First-principles data

According to DFT (r2SCAN), KMnRuO6 (space group #149) has a formation energy of -1.39 eV/atom.

According to DFT (r2SCAN), VWRh6 (space group P-6m2) has a formation energy of -0.36 eV/atom.